Simulation summary

DFT (PBEsol) predicts that the (100) surface of MgSiO3 in C2/m (10.3 Å film) has a CBM depth below vacuum of 3.3 eV.

DFT-LDA gives the (001) face of NaKTe in Pnma (4.6 Å film) a CBM depth below vacuum of 1.6 eV.

r2SCAN meta-GGA gives the (11-20) surface of Al3PAs2 in P3m1 (7.9 Å film) a CBM depth below vacuum of 4.3 eV.

HSE06@PBE gives a sheet of GeBiSbTe2Se2 a CBM depth below vacuum of 4.5 eV.

rVV10 predicts that a (101)-oriented slab of InRbTe<sub>2</sub> (about 8 Å thick) has a CBM depth below vacuum of 3.4 eV.

rev-vdW-DF2 gives a sheet of SnPtS4 in C2/m (3 layers) a CBM depth below vacuum of 5.3 eV.

PW91 gives the (100) face of o-HfO<sub>2</sub> in Pca2<sub>1</sub> (7.9 Å film) a CBM depth below vacuum of 3.1 eV. As measured, HfO2 (phase not stated) has an electron affinity of 2.5 eV.

r2SCAN+D3(BJ) gives the (11-20) face of ordered Sc<sub>0.25</sub>In<sub>0.25</sub>Al<sub>0.5</sub>N in P3m1 (5.0 Å film) a CBM depth below vacuum of 3.4 eV.

DFT-LDA gives a free-standing 2D crystal of ordered In<sub>0.5</sub>Ga<sub>0.5</sub>S in P3m1 (4 layers) (remark: doubtful) a CBM depth below vacuum of 5.6 eV.

DFT (PBE) predicts that a free-standing 2D crystal of GeBiSbSe<sub>4</sub> (remark: doubtful) has a CBM depth below vacuum of 4.9 eV.

PBE+D3 gives the (010) surface of BaSeS in Cc (9.9 Å film) a CBM depth below vacuum of 3.1 eV.

PBE+D3(BJ) predicts that the (110) surface of orthorhombic tridymite (SiO2) in C2221 (4.4 Å film) has a CBM depth below vacuum of 2.7 eV. Experimentally, SiO2 (amorphous) has an electron affinity of 0.9 eV (300 K, approximate).